{"compound": "NiS", "space_group": "P-3m1", "system": "neutral Ni vacancy, 36-atom cell, Ni-rich", "method": "GGA-PBEsol", "remark": "doubtful: it includes the strain energy of another functional's geometry", "defect formation energy [eV]": 0.33}
{"compound": "TiNb2MoN4", "space_group": "P-3m1", "system": "neutral V_Mo defect, periodic cell with 32 atoms", "method": "GGA-PBEsol", "density of states within about 0.4 eV of the Fermi level [states/eV per atom]": 0.386}